DFT results

cesium erbium zinc telluride CsErZnTe₃ [Cmcm]; r2SCAN+rVV10 shifted to the HSE06 gap (remark: 4f levels left out); theoretical E_onset − Eg 0.24 eV; optical absorption edge at 10 μm⁻¹ (direct transitions only) 2.92 eV; coefficient of direct absorption for 589 nm light 0.0053 per μm; ideal solar cell efficiency for a 0.5 μm thick absorber with direct absorption only 14.3 %
KAuBr₂Cl₂ [C2/c]; r2SCAN+rVV10 shifted to the HSE06 gap; theoretical E_onset − Eg 0.11 eV; optical absorption edge at 10 μm⁻¹ (direct transitions only) 2.45 eV; coefficient of direct absorption for 589 nm light 0.00 per μm; ideal solar cell efficiency for a 0.5 μm thick absorber with direct absorption only 13.0 %
Ge4Se9 [Pca21]; r2SCAN+rVV10 shifted to the HSE06 gap; theoretical E_onset − Eg 0.19 eV; optical absorption edge at 10 μm⁻¹ (direct transitions only) 3.07 eV; coefficient of direct absorption for 589 nm light 0.00 per μm; ideal solar cell efficiency for a 0.5 μm thick absorber with direct absorption only 12.4 %
calcium europium ruthenium oxide Ca₂EuRuO₆ [Pc]; r2SCAN shifted to the HSE06 gap; theoretical E_onset − Eg 0.02 eV; optical absorption edge at 10 μm⁻¹ (direct transitions only) 2.50 eV; coefficient of direct absorption for 589 nm light 0.00 per μm; ideal solar cell efficiency for a 0.5 μm thick absorber with direct absorption only 12.2 %